Task: estimate the r²SCAN result for V2MoNi (space group P4/mmm).
Answer: elastic tensor component C11 313 GPa, elastic tensor component C12 130 GPa, elastic tensor component C13 167 GPa, elastic tensor component C33 314 GPa, elastic tensor component C44 95.0 GPa and elastic tensor component C66 96.5 GPa